Calculated properties

According to PBEsol on r2SCAN geometries, one impact of a neutral 25 eV Ar atom on clean MgO(100) surface (incident normally, aim point 0.1 Å from the uppermost atom, O, path passing top-level O at 0.09 Å and Mg 2.1 Å below the top at 0.10 Å, slab at 0 K, at the instant the projectile feels the largest force) (remark: not checked against measurements; one trajectory, not a mean) has a potential energy with respect to the substrate at rest and the projectile at infinite separation of 8.69 eV.

According to RPBE on r2SCAN geometries, one impact of a neutral 25 eV Ar atom on bare silicon (100) with p(2×2) dimer buckling (incident at 55° from the normal, on a line that passes 0.80 Å from Si at the top and 1.31 Å from Si 1.4 Å below the top, slab at 0 K, at the moment of the greatest force on the projectile) (remark: not checked against measurements; one trajectory, not a mean) has a potential energy with respect to the substrate at rest and the projectile at infinite separation of 7.44 eV.

According to RPBE on r2SCAN geometries, one impact of a neutral 25 eV Ne atom on self-supported h-BN sheet one atomic layer thick (incident along the normal, on a line that passes 0.71 Å from B at the top and 0.73 Å from N at the top, slab at 0 K, at the moment of the greatest force on the projectile) (remark: not checked against measurements; one trajectory, not a mean) has a potential energy with respect to the substrate at rest and the projectile at infinite separation of 13.09 eV.

According to DFT (r2SCAN), one impact of a neutral 25 eV Ar atom on HfO2(-111) (monoclinic, clean surface) (incidence at 75° to the normal, projectile path 1.67 Å from Hf 0.9 Å under the surface top and 1.94 Å from O 0.4 Å under the surface top, 0 K slab, when the force on the projectile is greatest) (remark: not checked against measurements; one trajectory, not a mean) has a potential energy with respect to the substrate at rest and the projectile at infinite separation of 3.52 eV.

At the DFT (r2SCAN) level, one impact of a neutral 25 eV Ar atom on CH3-functionalized amorphous SiO2 (4.1 Si-CH3 per nm²) (normal incidence, impact parameter 1.54 Å to O (3.2 Å below the top) and 1.40 Å to another O (5.8 Å below the top), slab at 0 K, at the instant of peak force on the projectile) (remark: not checked against measurements; one trajectory, not a mean; a learned potential made the glass) shows a potential energy with respect to the substrate at rest and the projectile at infinite separation of 14.67 eV.

At the DFT (r2SCAN) level, one impact of a neutral 25 eV Ar atom on amorphous Al2O3 with no surface termination (incident normally, aim point 0.1 Å from the uppermost atom, O, path passing top-level O at 0.10 Å and Al 0.5 Å below the top at 1.49 Å, slab at 0 K, at the instant the projectile feels the largest force) (remark: not checked against measurements; one trajectory, not a mean; a learned potential made the glass) shows a potential energy with respect to the substrate at rest and the projectile at infinite separation of 9.14 eV.

At the RPBE on r2SCAN geometries level, one impact of a neutral 25 eV Ne atom on bare W(110) (incident along the normal, on a line that passes 0.87 Å from W at the top and 0.84 Å from W 2.1 Å below the top, slab at 0 K, at the moment of the greatest force on the projectile) (remark: not checked against measurements; one trajectory, not a mean) shows a potential energy with respect to the substrate at rest and the projectile at infinite separation of 18.16 eV.

According to PBEsol on r2SCAN geometries, one impact of a neutral 35 eV Ar atom on clean TiN(100) surface (incident along the normal, aimed at a point 0.1 Å from the highest Ti atom, on a line that passes 0.10 Å from Ti 0.2 Å below the top and 0.10 Å from N 2.2 Å below the top, slab at 0 K, at the moment of the greatest force on the projectile) (remark: not checked against measurements; one trajectory, not a mean) has a potential energy with respect to the substrate at rest and the projectile at infinite separation of 20.50 eV.

According to PBEsol on r2SCAN geometries, one impact of a neutral 5 eV Cl atom on rearranged form of bare β-Si3N4(0001) (incident along the normal, on a line that passes 1.78 Å from N 0.8 Å below the top and 0.46 Å from Si 1.9 Å below the top, slab at 0 K, at the moment of the greatest force on the projectile) (remark: not checked against measurements; one trajectory, not a mean) has a potential energy with respect to the substrate at rest and the projectile at infinite separation of 2.40 eV.

At the RPBE on r2SCAN geometries level, one impact of a neutral 25 eV Ar atom on Cl-terminated Ge(100)-(2×1) (one Cl per dimer atom) (normal incidence, b(Cl) = 0.90 Å and b(Ge) = 0.65 Å, with Cl 2.0 Å above the top and Ge at it, Ts = 0 K, taken at maximum projectile force) (remark: not checked against measurements; one trajectory, not a mean) shows a potential energy with respect to the substrate at rest and the projectile at infinite separation of 10.36 eV.

At the DFT (r2SCAN) level, one impact of a neutral 25 eV Ne atom on clean (110) surface of molybdenum (normal incidence, aimed 0.1 Å from the topmost Mo atom, impact parameters 0.10 Å to top-layer Mo and 1.47 Å to Mo lying 2.1 Å below the top, slab temperature 0 K, at maximum force on the projectile) (remark: not checked against measurements; one trajectory, not a mean) shows a potential energy with respect to the substrate at rest and the projectile at infinite separation of 21.02 eV.